Simulation summary

| Compound | Space group | System | Method | Remark | Result |
|---|---|---|---|---|---|
| Ti2NbTa2Si5 | R3m | - | DFT (PBE) | - | calculated band gap 0.00 eV |
| cubic iron(II,III) sulfide | F-43m | - | DFT (r2SCAN) | - | calculated band gap 0.29 eV |
| monoclinic AlAs₄B₃ | C2/m | - | rVV10 | - | energy of formation 0.29 eV per atom |
| tetragonal K₂NiO₂ | I4/mmm | -2% biaxial strain in the (001) plane | DFT (PBEsol) | - | largest spin moment on one atom 1.201 μB; energy relative to the unstrained cell 3.286 meV/atom; mean in-plane stress, positive in tension -1.255 GPa |
| trigonal BaMg₂P₂ | P-3m1 | +1.2% biaxial strain in the (10-10) plane | GW (G0W0@LDA) | - | calculated smallest direct gap 2.421 eV |
| cubic Au₄Ga₃In₅ | P-43m | - | DFT (LDA) | - | calculated band gap 0.00 eV |
| tetragonal O₈SnTiZr₂ | I-42m | - | r2SCAN+rVV10 | - | volume 10.9 Å³ per atom |
| orthorhombic GeO₄Ti | Cmmm | - | DFT (PBEsol) | without LO-TO splitting | top optical phonon 799 cm⁻¹ |
| monoclinic AsO₈PSb₂ | C2 | - | DFT (PBEsol) | doubtful | hole mass (harmonic mean over directions) 1.712 m_e |
| orthorhombic Ag₆SiZn | Pmm2 | +0.75% biaxial strain in the (001) plane | DFT (PBE) | - | longest distance from Zn to its first shell of neighbours 3.004 Å; strain normal to the (001) plane -0.719 % |
| K4ZnCSe | R3m | -1% biaxial strain in the (0001) plane | DFT (LDA) | - | energy relative to the unstrained cell 0.817 meV/atom; mean in-plane stress, positive in tension -0.485 GPa |
| γ-molybdenum monocarbide | P-6m2 | -0.5% uniaxial strain along [0001] | MACE-MPA-0 (machine-learned potential) | - | energy relative to the unstrained cell 0.469 meV/atom; uniaxial stress, positive in tension -2.885 GPa |
| Bi3Te2Se | P3m1 | - | PBE+D3(BJ) | - | lattice constant a 4.349 Å; lattice constant c 23.35 Å; density 8.344 g/cm³; mean distance to the nearest neighbour 3.048 Å; shortest distance from Se to its first shell of neighbours 2.919 Å; longest distance from Se to its first shell of neighbours 3.098 Å |
| Pb2SeS | P4/mmm | - | DFT (PBEsol) | - | lattice constant a 4.245 Å; lattice constant c 5.999 Å; density 8.071 g/cm³; mean distance to the nearest neighbour 2.999 Å |
| trigonal S₃SeV₂ | P3m1 | on the lattice of Hf2S3Se | DFT (PBEsol) | - | net moment 0.32 μB per atom |
| rhombohedral LiNaNbO₆Ta | R3 | +1% uniaxial strain along [1-100] | GLLB-SC | - | mean electron mass 1.29 electron masses |